DFT results

r2SCAN+rVV10 predicts that the reaction Al-O + HBr → Al-Br + H-O of one molecule with one Al-O bond in Al2SiO5 in non-crystalline form (before the molecule approaches the Al of one AlO4 unit, at a typical 1.75 Å bond whose leaving O is shared by 3 Al at 93° and 146° to it) (remark: a learned potential made the glass) has a Bader charge on the attacked Al atom of 2.49 e and a net Bader charge on the departing O of -1.66 e.